Compound, Space group, Case, Method, Result
1T-TiSe2, -, -, HSE06+D3(BJ), density of states within about 0.4 eV of the Fermi level 0.152 states/eV per atom
trigonal Ni5Cu7, "P3m1, no. 156", "Mn-for-Cu substitution (site 6 of 7), Mn doping level: 14.3%", optB88-vdW, density of states within about 0.4 eV of the Fermi level 1.100 states/eV per atom; spin polarisation near the Fermi level -0.95 %; net spin moment of the cell 2.567 μB; largest spin moment on one atom 2.246 μB
YRh4B4, P42/nmc, "C substituting for B, 1 in 16", N12, density of states within about 0.4 eV of the Fermi level 0.407 states/eV per atom
rhombohedral TaW4S9Te, "R3m, no. 160", "neutral W vacancy defect (site 2 of 4), 45-atom host supercell", GFN1-xTB (tight binding), density of states within about 0.4 eV of the Fermi level 0.356 states/eV per atom
tetragonal TiPd5Sb, "P4/mmm, no. 123", "neutral Ti vacancy defect, 28-atom host supercell", HSEsol, density of states within about 0.4 eV of the Fermi level 0.238 states/eV per atom
Fe14CoPt, Pm-3m, "neutral Pt-on-Fe antisite (site 3 of 3), 32-atom cell", DFT-r2SCAN, density of states within about 0.4 eV of the Fermi level 0.487 states/eV per atom; spin polarisation near the Fermi level -45.88 %; net spin moment of the cell 78.56 μB; largest spin moment on one atom 2.944 μB
cubic NbCo7, "Fm-3m, no. 225", -, DFT (LDA), density of states within about 0.4 eV of the Fermi level 1.408 states/eV per atom; spin polarisation near the Fermi level -30.11 %; largest spin moment on one atom 1.545 μB
tetragonal Hf2Si, "I4/mcm, no. 140", "Nb-for-Hf substitution, Nb doping level: 25%", HSE12+SOC, density of states within about 0.4 eV of the Fermi level 0.323 states/eV per atom